Computed values

Formula	System	Functional	Remark	Effective electron correlation energy, U_eff, of the defect in charge state +1 [eV]	Effective electron correlation energy, U_eff, of the defect in charge state 0 [eV]	Effective electron correlation energy, U_eff, of the defect in charge state -1 [eV]
interstitial C near the polar-face SiO2/4H-SiC interfaces, model 3	0.9 Å into the amorphous SiO2 from interface 1, the Si face, (0001), of 4H-SiC against SiO2, bonded to 1 C + 1 H at charge +2, bonded to 1 C + 1 H + 1 Si at charge -2	r2SCAN	one site in one model; the defect moves or rebonds away from this site; the same calculation in HSE06 missed its lab check	0.58	2.36	0.38